Compound	System	Theory	Remark	Result
two-step (AB) thermal ALD of Mo on single-crystal Mo(111), A = MoO2I2, B = HCOOH	doses: 10 Pa for 2 s then 100 Pa for 10 s, with 5 s purges	a mean-field microkinetic model on optB88-vdW//rev-vdW-DF2 (worse than guessing on published processes)	this model missed its lab check; a real surface may go on oxidising; no growth of Mo, with solid MoO2 favoured; that may be false, as this functional puts deposition too far uphill	net Mo gain per ALD cycle at a substrate temperature of 100 °C 0.00 atoms/nm²; net Mo gain per ALD cycle at a substrate temperature of 200 °C 0.0063 atoms/nm²
Mo5Si3 thermal ALD with alternating MoO2Cl2 and SiH2Cl2 pulses, MoO2Cl2 first, on Si-terminated Mo5Si3(110)	doses: 10 Pa for 2 s then 100 Pa for 10 s, with 5 s purges	a mean-field microkinetic model on RPBE//rev-vdW-DF2 (worse than guessing on published processes)	this model missed its lab check; some by-products' volatility is assumed; saturation is unsure, as dense layers rebuild the surface; no growth of Mo5Si3, with solid SiO2 favoured; that may be false, as this functional puts deposition too far uphill	net Mo gain per ALD cycle at a substrate temperature of 100 °C 0.0062 atoms/nm²; net Si gain per ALD cycle at a substrate temperature of 100 °C 0.00 atoms/nm²; net Mo gain per ALD cycle at a substrate temperature of 300 °C 0.00 atoms/nm²; net Si gain per ALD cycle at a substrate temperature of 300 °C 0.00 atoms/nm²; net Mo gain per ALD cycle at a substrate temperature of 400 °C 0.011 atoms/nm²; net Si gain per ALD cycle at a substrate temperature of 400 °C 0.023 atoms/nm²
thermal ALD of MoSi2 on Mo/Si-terminated tetragonal MoSi2(110) from MoO2Br2, then SiH4, then H2	doses: 10 Pa for 2 s then 100 Pa for 10 s then 100 Pa for 10 s, with 5 s purges	a mean-field microkinetic model on rev-vdW-DF2 (worse than guessing on published processes)	this model missed its lab check; some by-products' volatility is assumed; by-products leave only because the model's crowding weakens their binding; self-limited growth, with solid SiO2 favoured; the cycles swing, perhaps falsely, and their mean is taken	net Mo gain per ALD cycle at a substrate temperature of 400 °C 4.0 atoms/nm²; net Si gain per ALD cycle at a substrate temperature of 400 °C 8.1 atoms/nm²